Calculated properties

With r2SCAN + SOC, we obtain for holes in calcium hafnium zirconium nitride Ca$_{3}$HfZr$_{2}$N$_{6}$ (C2/m, no. 12) (remark: The undoped crystal's own electrons and holes change the coefficient by 10 μV/K or more up to 10¹⁸ per cm³ at 900 K, and the second set's often at heavier doping and lower temperature too. Those values hang on the gap, and on giving electrons and holes the same relaxation time. r2SCAN usually makes a gap too narrow. HSE06 gives these bands a gap of 1.38 eV) a Seebeck coefficient at 600 K (doping 1e+18 per cm³) of 564 μV/K, a Seebeck coefficient at 600 K (doping 1e+19 per cm³) of 369 μV/K, a Seebeck coefficient at 600 K (doping 1e+20 per cm³) of 188 μV/K and a Seebeck coefficient at 600 K (doping 1e+21 per cm³) of 76 μV/K.
Calculations on electron transport in gallium tin oxide Ga$_{4}$SnO$_{8}$ (C2/m, no. 12) with r2SCAN + SOC yield a highest power factor over relaxation time (300 K) of 2.2 ×10¹⁰ W/(m K² s), a highest power factor over relaxation time (600 K) of 6.0 ×10¹⁰ W/(m K² s) and a highest power factor over relaxation time (900 K) of 11 ×10¹⁰ W/(m K² s).
With r2SCAN meta-GGA, we obtain for α-FeP4 (P21/c) (at 600 K) a cubic forces at classical thermal displacements percent of harmonic of 16, a four phonon percent of heat carrying phonons scattering of 6 and a tunnelling percent of conductivity of 4.
With r2SCAN + SOC, we obtain for electron transport in bismuth aluminum fluoride BiAlF$_{6}$ (R$\bar{3}$, no. 148) (remark: The electrons are so heavy that they may hop rather than move in bands, which the calculation assumes) a Seebeck coefficient at 900 K (doping 1e+18 per cm³) of -832 μV/K, a Seebeck coefficient at 900 K (doping 1e+19 per cm³) of -633 μV/K, a Seebeck coefficient at 900 K (doping 1e+20 per cm³) of -434 μV/K and a Seebeck coefficient at 900 K (doping 1e+21 per cm³) of -232 μV/K.
With r2SCAN meta-GGA, we obtain for CuPt-ordered GaInP$_{2}$ a rms displacement along one axis at 0 K (In) of 0.040 Å, a rms displacement along one axis at 0 K (Ga) of 0.043 Å and a rms displacement along one axis at 0 K (P) of 0.048 Å.
With r2SCAN+U and HSE06, we obtain for CrSO$_{4}$·3H$_{2}$O (Cc, no. 9) an elastic constant (C44) of 10.2 GPa, an elastic constant (C55) of 21.3 GPa, an elastic constant (C66) of 18.0 GPa, an elastic constant (C15) of -3.9 GPa, an elastic constant (C25) of -1.4 GPa and an elastic constant (C35) of -13.0 GPa.
With r2SCAN meta-GGA, we obtain for Fe$_{2}$BaOS$_{2}$ (Pmmn, no. 59) a rms displacement at 298 K (O, a) of 0.109 Å, a rms displacement at 298 K (O, b) of 0.092 Å, a rms displacement at 298 K (O, c) of 0.122 Å, a rms displacement at 298 K (S, a) of 0.094 Å, a rms displacement at 298 K (S, b) of 0.100 Å and a rms displacement at 298 K (S, c) of 0.100 Å.
With r2SCAN meta-GGA, we obtain for the magnesium mercury sulfide MgHgS$_{2}$ (I$\bar{4}$2d, no. 122) a highest phonon frequency of 391 cm-1, a highest longitudinal phonon frequency at gamma of 391 cm-1, a mean phonon frequency of 197 cm-1, a Debye temperature of the mean phonon frequency of 378 K, a widest phonon gap of 26 cm-1 and a zero point energy of 36.7 meV/atom.